Computed values

PBEsol gives tetragonal Cr2Mn3Al [P4/mmm] (pressurized to 10 GPa) a frequency of the lowest Γ-point optical mode (negative values denote imaginary frequencies) of 127.2 cm-1.